Formula; Symmetry; Case; Theory; Calculated bandgap energy [eV]
InPtY2 (110) surface; P4/mmm; 10.0 Å thick layer; r²SCAN; 0.0